First-principles data

With non-SCC DFTB+LJ (tight binding), we obtain for BN (P-6m2, #187) (remark: doubtful: it includes the strain energy of another functional's geometry) an energy relative to the P63/mmc structure of 5.54 meV/atom.
With PBE+D3(BJ), we obtain for wurtzite CuBr an energy relative to the P63/mmc structure of -29.41 meV/atom.
Calculations on δ′-NbN (P63/mmc, #194) (starting prototype: NiAs) with SevenNet-l3i5 (machine-learned potential) yield an energy relative to the P63/mmc structure of 122.1 meV/atom.
Calculations on CuSe (Fm-3m) with TPSS (remark: doubtful: it includes the strain energy of another functional's geometry) yield an energy relative to the P63/mmc structure of -5.22 meV/atom.